According to r2SCAN meta-GGA, La2IrZn3 (Cm) has a bulk modulus of 73 GPa. At the r2SCAN+rVV10 level, MnTa4C2S4 (R-3m) shows a bulk modulus of 96 GPa. According to DFT (PBEsol), NbCaB₄ (P6/mmm) has a bulk modulus of 195 GPa. At the r2SCAN meta-GGA level, In₃₁AsN₃₂ (Pm3̄m) shows a bulk modulus of 185 GPa. According to r2SCAN meta-GGA, Ta5Sb4 (I4/m) has a bulk modulus of 111 GPa. According to r2SCAN meta-GGA, In₆YLa (P4/mmm) has a bulk modulus of 58 GPa. According to DFT (PBEsol), Bi₂SrO₆ (P3̄1m) has a bulk modulus of 80 GPa. At the r2SCAN meta-GGA level, InTi₂N MAX phase shows a bulk modulus of 151 GPa. According to r2SCAN meta-GGA, Sc5Rh4Si10 (P4/mbm) has a bulk modulus of 139 GPa. At the r2SCAN meta-GGA level, Al₂NiTi₃N (Fd3̄m) shows a bulk modulus of 177 GPa. According to r2SCAN+U, ordered YW₀.₀₆₂₅Mo₀.₉₃₇₅O₃ (P1̄) has a bulk modulus of 186 GPa. At the r2SCAN+rVV10 level, Ga₅Sc₃ (Pnma) shows a bulk modulus of 89 GPa.